- interface-adjacent O vacancy for o-Hf0.5Zr0.5O2(100) on a-SiO2, layer: amorphous SiO2, distance from interface 2: 4.6 Å, bonded atoms: 2 Si: r2SCAN (remark: one site in one model; not converged with the cell's size; the same calculation in HSE06 missed its lab check) thermodynamic transition level (+2/0) with respect to the valence band maximum of orthorhombic Hf0.5Zr0.5O2 1.34 eV